Task: estimate the r²SCAN-D4/SMD//B3LYP-D4 result for the aqueous cleavage of the Sc-O bond of Sc(OH)F(H2O)-OSc(OH)2(H2O) (a cluster model of Sc2O3) by HCl (3 further explicit waters, etchant at 1 mol/L, its parts already together, an alternative to the lowest path found, a path on which the metal first binds the new group) (remark: this method missed its lab check; the metal has fewer neighbors than in many solids, so may react far more easily than its film; the metal may hold too few waters; ωB97M-V's barriers on metals are below measured ones; forms with a further bridge, which can be much lower, were left out).
Answer: overall free-energy barrier ΔG‡ (25 °C, largest climb from the reactants or any earlier minimum) 49.1 kJ mol⁻¹

Task: estimate the optB86b-vdW on r²SCAN geometries result for the Ge_Re defect in Re (P6_3/mmc) (remark: not checked against measurements).
Answer: solution energy of Ge relative to bulk Ge 0.67 eV